Calculated properties

Crystal, Space group, System, Theory, Result
C, Fd-3m, interstitial Li atom (Li_i), DD-RSH-CAM, "shortest Li–C bond length, q = 0 1.61 Å"
zinc-blende SiC, -, Li-for-Si substitution (Li_Si), r²SCAN, "shortest Li–C bond length, q = -1 2.00 Å; displacement of Li from the lattice site in charge state -1 0.03 Å; shortest Li–C bond length, q = -2 2.00 Å; displacement of Li from the lattice site in charge state -2 0.08 Å"